Computed values

We ran HSE06 on Sc2OSe2 (C2/m) and found that its average volume per atom is 20.3 A^3/atom.
We ran r2SCAN+U on VGaNaO<sub>4</sub> (P2/c) (remark: the magnetic order is undecided) and found that its net magnetic moment μ is 0.00 μB per atom.
When Al<sub>2</sub>GeS (I-42d) is calculated with HSE06, on the structure from r2SCANh, the high-frequency dielectric constant (HSE06) is 8.67.
We ran HSE06 on Mg<sub>2</sub>Ge<sub>3</sub>O<sub>8</sub> (P4<sub>3</sub>32) and found that its net magnetic moment μ is 0.00 μB per atom.